Calculated properties

Formula & Symmetry & Case & Theory & Remark & Result \\
\hline
La$_{4}$AgHgCu$_{2}$Sb$_{8}$ & I$\bar{4}$2m & - & PBE & doubtful & electronic density of states near the Fermi level (within about 0.4 eV) 0.214 states/eV per atom \\
LaYH$_{6}$O$_{6}$ & P$\bar{6}$ & -2.4% (0001) biaxial strain & r2SCAN & - & strain perpendicular to the (0001) plane 1.837 % \\